Simulation summary

According to r²SCAN, the (011) surface of BaNb2O6 (space group C2221) (remark: from the mean of two faces 0.9 eV apart; about 1.0 eV less on a face of like energy) has a semi-local DFT electron affinity (EA) of 3.34 eV and an IE (semilocal DFT) of 6.92 eV.